DFT-PBEsol gives LaCoBC(100) (space group P4/nmm, tetragonal) (9.3 Å slab) a work function of 3.4 eV.
DFT-r2SCAN gives CaIrGaAl(001) (space group C2/m, monoclinic) (14.2 Å slab) a work function of 4.0 eV.